Computed values

Compound, Space group, System, Theory, Remark, ΔEf [eV]
ordered Si₀.₅Sn₀.₅, "Imm2, No. 44", "neutral Sn vacancy (site 3 of 5), Sn-rich limit, 30-atom supercell", PET-OMAD-S (machine-learned potential), doubtful: a label or description may not fit the structure that was computed, 1.85
Al₅InN₅P, "Cm, No. 8", "neutral interstitial H atom, 36-atom simulation cell, with respect to the elemental phases", LDA, doubtful: it includes the strain energy of another functional's geometry, 1.47
AuIr₅Zn₆, "Immm, No. 71", "neutral Au antisite on the Ir site (site 1 of 3), 24-atom simulation cell, with respect to the elemental phases", r2SCAN, -, -0.35
LiBa3Ru2O9, P-3m1, "neutral Ba vacancy (site 2 of 2), 30-atom cell, from the pure elements", HSE06, doubtful: it includes the strain energy of another functional's geometry, 7.78
orthorhombic CsPbCl3, Pnma, "neutral Cl vacancy (site 2 of 2), 40-atom cell, from the pure elements", r2SCAN, doubtful, 3.59
Fe₂LiN₃Sr₂, "C2/c, No. 15", "neutral N vacancy (6-fold site), 32-atom simulation cell, with respect to the elemental phases", PBEsol, -, 2.71
Ag₆BaP₂, "P4/mmm, No. 123", "neutral Ag vacancy (14-fold site), 36-atom simulation cell, with respect to the elemental phases", MACE-MPA-0 (machine-learned potential), -, 0.66
BaSr2Ag6, P6/mmm, "neutral Ag interstitial, 27-atom cell, from the pure elements", optB88-vdW, doubtful: it includes the strain energy of another functional's geometry, 0.52
Ti3W5, C2/m, "neutral Ti-on-W antisite (next to 4 Ti and 4 W), 24-atom cell, W-rich", PBEsol, -, 0.33
Zr2S, P63/mmc, "neutral Zr vacancy, 24-atom cell, S-rich", LDA, doubtful: it includes the strain energy of another functional's geometry, 1.61
Cd₂MgSe₂Te, "P3m1, No. 156", "neutral interstitial H atom, 24-atom simulation cell, with respect to the elemental phases", HSE06, doubtful: it includes the strain energy of another functional's geometry, 2.27
Na2ZnO2, P21/c, "neutral O interstitial, 40-atom cell, from the pure elements", MS0, doubtful: it includes the strain energy of another functional's geometry, 0.06